Computed values

Crystal & Symmetry & Case & Functional & Density of electronic states g(E) within roughly 0.2 eV on either side of the Fermi level [states/eV per atom] \\
\hline
AsNb₂P & No. 44 & (010) slab, film 6.8 angstroms in thickness & DFT-PBEsol & 0.640 \\